Simulation summary

[RPBE//r²SCAN+rVV10] Mo(110) with 8.0 F per nm² on its terrace, etch step *MoOF + *F → MoOF2(g) (the Mo is an adatom, and takes F from the terrace), 1.12 nm² cell (remark: not checked against measurements; other bonds change too): reaction energy to the adsorbed products, before desorption = 0.32 eV